CePtIn2 (Cmcm, orthorhombic) by PET-OMat-S (machine-learned potential) -> formation energy -0.68 eV/atom
K2CN2 (C2/m, monoclinic) by HSE06 -> formation energy -0.47 eV/atom
In6AlAs2P5 (Cm, monoclinic) by SevenNet-0 (machine-learned potential) -> formation energy -0.27 eV/atom
K2SiAs2 (Ibam) by HSE06 (remark: doubtful: it includes the strain energy of another functional's geometry) -> formation energy -0.53 eV/atom